First-principles data

ordered NiSe0.25Te0.75 (space group P-6m2, No. 187) | DFT (r2SCAN) (remark: doubtful: the average over energy may be far from the value at the Fermi level itself, and can even change the other way) | D(E) averaged from about 0.4 eV below to about 0.4 eV above EF: 0.650 states/eV per atom
W2B (space group Pbcn) | DFT (PBE) | D(E) averaged from about 0.4 eV below to about 0.4 eV above EF: 0.418 states/eV per atom
NiAgIn (space group P3m1), on the lattice of NiCuIn | DFT (r2SCAN) | D(E) averaged from about 0.4 eV below to about 0.4 eV above EF: 0.441 states/eV per atom
MnNi3O4 (space group P2/m), +2% biaxial strain in the (001) plane | DFT (PBE) | D(E) averaged from about 0.4 eV below to about 0.4 eV above EF: 0.351 states/eV per atom | highest spin magnetic moment among all atomic sites: 4.165 μ_B
Ti3VO8 (space group C2/m, No. 12), +3% uniaxial strain along [010], other dimensions held | DFT (PBEsol) (remark: doubtful) | D(E) averaged from about 0.4 eV below to about 0.4 eV above EF: 0.280 states/eV per atom | spin polarization near the Fermi level: 91.34 %
Si5C7 (space group Cm, No. 8), +0.5% biaxial strain in the (010) plane | r2SCAN+D3(BJ) | D(E) averaged from about 0.4 eV below to about 0.4 eV above EF: 0.087 states/eV per atom
Ti2Ni (space group Fd-3m, No. 227) | DFT (PBEsol) | D(E) averaged from about 0.4 eV below to about 0.4 eV above EF: 1.464 states/eV per atom
WMo2ReS8 (space group P3m1, No. 156), -1% biaxial strain in the (0001) plane | DFT (PBE) | D(E) averaged from about 0.4 eV below to about 0.4 eV above EF: 0.244 states/eV per atom | highest spin magnetic moment among all atomic sites: 0.000 μ_B